Computed values

Formula & Symmetry & Functional & Remark & Result \\
\hline
K$_{3}$Pr$_{2}$TmTe$_{6}$ & C2/m & r²SCAN+rVV10 & 4f levels left out & energy above hull (E$_{hull}$) 5 meV/atom; ρ 5.08 g/cm3; ΔE$_{f}$ with SOC -1.640 eV/atom \\
YSiB & P$\bar{6}$m2 & r2SCAN & - & NN Si–B separation 2.05 Å; NN Y–Si separation 2.91 Å \\
CsRbAgBi & P2$_{1}$/m & r²SCAN+rVV10 & - & energy above hull (E$_{hull}$) 0.0 meV/atom; cohesive energy per atom 2.24 eV/atom; ρ 5.50 g/cm3; ΔE$_{f}$ with SOC -0.399 eV/atom \\
ScPt$_{6}$Sb & P4/mmm & HSE06 & - & calculated E$_{gap}$ 0.00 eV \\
Nb$_{3}$Ni$_{3}$Rh$_{2}$ & Pmmm & r2SCAN & - & formation energy -0.29 eV/atom \\
Zr$_{2}$MoAu & P4/mmm & r2SCAN & - & modulus of rigidity 40.8 GPa; Young's modulus E 112 GPa; negative ratio of transverse to axial strain 0.37; ρ 10.3 g/cm3; bulk modulus 147 GPa; universal elastic anisotropy index 0.33 \\
Zr$_{3}$Ni$_{2}$Si$_{3}$ & Cmcm & r2SCAN & - & real dielectric function ε$_{1}$(633 nm) 5.7; imaginary part of the dielectric constant at a wavelength of 633 nm 19 \\
BaAg$_{2}$In$_{2}$ & I4/mmm & r2SCAN & - & real dielectric function ε$_{1}$(633 nm) -15; imaginary part of the dielectric constant at a wavelength of 633 nm 11 \\
Nb2NiSi2 & C2/m & r2SCAN & - & partial DOS of Nb 4d states at E$_{F}$ per eV and Nb atom 0.29; partial DOS of Ni 3d states at E$_{F}$ per eV and Ni atom 0.14; partial DOS of Si 3p states at E$_{F}$ per eV and Si atom 0.039 \\
K$_{2}$PdBr$_{4}$ (potassium tetrabromopalladate(II)) & P4/mmm & r²SCAN+rVV10 & - & density-of-states mass of conduction electrons 1.2 mₑ; N$_{c}$ at 300 K 3.1e+19 per cm³; E$_{CB2}$ − E$_{CB1}$ 4.42 eV; hole effective mass m$_{p}$* 3.8 mₑ; valence band DOS mass 7.3 mₑ; effective DOS N$_{v}$ (T = 300 K) 5e+20 per cm³ \\
LaSc$_{2}$Zr & Pmmm & r2SCAN & - & product of resistivity and electron mean free path along the least favourable axis 24.5 ×10⁻¹⁶ Ω m² \\
K$_{2}$Ga$_{2}$Sn & I4/mmm & r2SCAN & - & wavelength of the dip in reflectivity 520 nm; reflectance at the dip 43 % \\
C$_{8}$H$_{10}$Cu$_{2}$I$_{3}$NO$_{2}$ & P$\bar{1}$ & r²SCAN+rVV10 & - & volume 13.4 Å^3/atom \\
SrHF (strontium hydride fluoride) & P4/nmm & r2SCAN & - & energy above hull (E$_{hull}$) 15 meV/atom; cohesive energy per atom 4.11 eV/atom; ρ 3.62 g/cm3 \\
HfRuPt2 & P4/mmm & r2SCAN & - & wavelength of the dip in reflectivity 580 nm; reflectance at the dip 47 % \\
HfNi$_{4}$Pd & F$\bar{4}$3m & r2SCAN & - & 5d-projected electron count per Hf site in the occupied bands 3.1; mean energy of the filled hafnium 5d states measured from the Fermi level -2.77 eV; 3d-projected electron count per Ni site in the occupied bands 8.8; mean energy of the filled nickel 3d states measured from the Fermi level -1.92 eV; 4d-projected electron count per Pd site in the occupied bands 9.3; mean energy of the filled palladium 4d states measured from the Fermi level -3.04 eV \\
La$_{3}$ZnIn$_{3}$ & C2/m & r2SCAN & - & plasma energy 1.64 eV; rms electron group velocity at E$_{F}$ 2.38 ×10⁵ m/s; electrical resistivity times electron MFP 47.3 ×10⁻¹⁶ Ω m²; lowest free-carrier plasma energy 1.49 eV; maximum Drude plasma frequency 1.72 eV; figure of merit ρλ along the optimal transport axis 40.2 ×10⁻¹⁶ Ω m² \\
ZnBeSe2 & P-4m2 & r²SCAN shifted to the HSE06 gap & - & n$_{∞}$ 2.41; optical permittivity ε$_{opt}$ 5.79; refractive index n (λ = 589 nm) 2.51; birefringence in the long-wavelength limit 0.025; optical birefringence at 589 nm 0.026; ν$_{d}$ 18 \\
WRh$_{2}$Ir & Cmcm & r2SCAN & - & interband imaginary permittivity ε″ at 0.5 eV 51; interband imaginary permittivity ε″ at 0.75 eV 48; interband imaginary permittivity ε″ at 1 eV 38; interband imaginary permittivity ε″ at 1.25 eV 31; interband imaginary permittivity ε″ at 1.5 eV 35; interband imaginary permittivity ε″ at 2 eV 42 \\
TbBiCl$_{6}$ & C2 & r²SCAN+rVV10 & - & electron effective mass m$_{e}$* along the b direction 5.4 mₑ; electron mass in a direction 9° away from the perpendicular to the b–c plane 6.1 mₑ; electron effective mass in a direction tilted 9 degrees from the c axis 11 mₑ \\
W2MoTe4Se2 & P-6m2 & r²SCAN+rVV10 & - & V$_{zz}$ at the Se nucleus -11.3 ×10²¹ V/m²; η$_{Q}$(Se) 0.00 \\
ScAgSn & P$\bar{6}$2m & r2SCAN & - & reflectance at 450 nm 52 %; reflectance at 550 nm 49 %; reflectance at 633 nm 53 %; reflectance at 650 nm 52 % \\
AuF (gold(I) fluoride) & P2$_{1}$/m & r²SCAN+rVV10 & - & V$_{zz}$ at the F nucleus -11.7 ×10²¹ V/m²; η$_{Q}$(F) 0.51 \\
Nb6AuAl & Pm-3 & r2SCAN & - & modulus of rigidity 63.1 GPa; Young's modulus E 169 GPa; negative ratio of transverse to axial strain 0.34; ρ 9.22 g/cm3; bulk modulus 177 GPa; universal elastic anisotropy index 0.53 \\
PdIn$_{6}$ & P4/mmm & r2SCAN & - & interband imaginary permittivity ε″ at 0.5 eV 153; interband imaginary permittivity ε″ at 0.75 eV 110; interband imaginary permittivity ε″ at 1 eV 66; interband imaginary permittivity ε″ at 1.25 eV 44; interband imaginary permittivity ε″ at 1.5 eV 31; interband imaginary permittivity ε″ at 2 eV 15 \\
LaNiPdGa & P-6m2 & r2SCAN & - & interband imaginary permittivity ε″ at 3 eV 9.4; interband imaginary permittivity ε″ at 5 eV 5.9 \\
Cs$_{3}$CaCd$_{2}$Br$_{9}$ & P$\bar{3}$m1 & HSE06 & - & calculated E$_{gap}$ 3.24 eV \\
Fe$_{2}$RhPd$_{3}$ & Cmmm & r2SCAN & - & Bader volume averaged over Fe sites 10.8 Å³; Bader volume averaged over Rh sites 15.5 Å³; Bader volume averaged over Pd sites 15.8 Å³ \\
ordered Hf$_{0.5}$Ti$_{0.5}$Nb$_{2}$ & P$\bar{1}$ & r2SCAN & - & plasma energy 5.27 eV; rms electron group velocity at E$_{F}$ 3.88 ×10⁵ m/s; electrical resistivity times electron MFP 7.32 ×10⁻¹⁶ Ω m²; lowest free-carrier plasma energy 4.41 eV; maximum Drude plasma frequency 5.78 eV; figure of merit ρλ along the optimal transport axis 6.15 ×10⁻¹⁶ Ω m² \\
LiBrO$_{4}$·3H$_{2}$O & P6$_{3}$mc & r²SCAN+rVV10 & - & V$_{zz}$ at the Li nucleus 0.023 ×10²¹ V/m²; η$_{Q}$(Li) 0.00; magnitude of e²qQ/h at the Li site 0.023 MHz; Li NQR frequency ν$_{NQR}$ (highest line) 0.011 MHz; V$_{zz}$ at the H nucleus 3.91 ×10²¹ V/m²; η$_{Q}$(H) 0.12 \\
MnPt$_{3}$Ga$_{2}$ & C2/m & r2SCAN & - & NN Pt–Ga separation 2.59 Å; NN Mn–Pt separation 2.70 Å \\
CsCuRhF6 & Imma & r²SCAN+U & - & Bader volume averaged over Cs sites 37.4 Å³; Bader volume averaged over Cu sites 8.6 Å³; Bader volume averaged over Rh sites 12.0 Å³; Bader volume averaged over F sites 13.9 Å³ \\